DFT results

hybrid DFT (HSE06) run on Zn on Si's site near the interface of pseudomorphic Si0.75Ge0.25 on Si(001), 2.0 Å into the Si from interface 1, at a site bonded to 4 Si (remark: one site in one model; one charge is only metastable; a charge may be bound only by the small cell; this method missed its lab check) finished: ε_vert(+1→0) − E_VBM(Si0.75Ge0.25) = -0.14 eV, Franck-Condon relaxation energy in charge state 0 after the vertical transition from +1 = 0.07 eV, offset ΔQ of the potential energy minima in the configuration coordinate diagram, +1/0 = 2.0 amu^½ Å
hybrid DFT (HSE06) run on interstitial Ge near the interface of HfO2/SiO2 on Si0.75Ge0.25(001) strained to Si, 7.0 Å into the Si0.75Ge0.25 from interface 4, the lower (001) face of Si0.75Ge0.25 against SiO2, bonded to 2 Ge + 4 Si at charge +2, bonded to 3 Si at charge -2 (remark: one site in one model; a metastable level; this method missed its lab check; includes rebonding) finished: ε_vert(+1→0) − E_VBM(Si0.75Ge0.25) = 0.34 eV, Franck-Condon relaxation energy in charge state 0 after the vertical transition from +1 = 0.26 eV, offset ΔQ of the potential energy minima in the configuration coordinate diagram, +1/0 = 3.2 amu^½ Å